[r²SCAN on HSE06 geometries] ferroelectric orthorhombic HfO2, (F_{O}–La_{Hf}) defect complex, charge +1, spin 1/2, on the O site with 3 Hf at a mean 2.10 Å, about C1 symmetry, nucleus: O with 3 Hf at 2.03 to 2.14 Å, 4.54 Å from the atom with the most spin (remark: a lower, rearranged state exists; the electron may be partly the host's own): ¹⁷O nuclear quadrupole coupling e²Qq/h = 1.29 MHz, spin-up minus spin-down electron count in the atom's Voronoi cell = 0.028 electrons
[r²SCAN+rVV10] silylated α-cristobalite SiO2(101) (OSiMe3 coverage 2.4 nm⁻², OH coverage 2.4 nm⁻²), band of the O-H stretch of weakly hydrogen-bonded OH bonded to Si (one mode per cell) at the reacting site after the step O-H* + HfCl4 → O-HfCl3* + HCl, 1.6 nm² cell (remark: such values missed their lab check in r2SCAN+rVV10; one of several forms of this termination; the product may have lower forms; rough for a hydrogen-bonded group): anharmonic wavenumber ν̃_anh (Morse approximation) = 3615 cm⁻¹